Simulation summary

## PdSc2Zr (P4/mmm), -1% biaxial strain in the (001) plane
LDA results
remark: doubtful: the average over energy may be far from the value at the Fermi level itself, and can even change the other way
density of states within about 0.2 eV of the Fermi energy: 1.177 states/eV per atom